| Compound | Symmetry | Theory | Result |
|---|---|---|---|
| tetragonal Y2S | P4/nmm | r2SCAN+rVV10 | bulk modulus B_0 70 GPa |
| tetragonal Cu3ErBa2O6 | P4/mmm | r2SCAN+U | V/N 14.6 A^3/atom |
| tetragonal Sn2RbCs2I7 | I4/mmm | r2SCAN+rVV10 | mean atoms-in-molecules (AIM) charge on Cs 0.85 e; mean atoms-in-molecules (AIM) charge on Rb 0.89 e; mean atoms-in-molecules (AIM) charge on Sn 0.96 e; mean atoms-in-molecules (AIM) charge on I -0.64 e |
| triclinic Ti5Li7O12 | P1 | r2SCAN+U | m_e* at 9° from the (010) plane normal 3.5 m_0; conduction-band effective mass at 5° from the a axis 3.8 m_0; electron effective mass perpendicular to the ab plane 20 m_0 |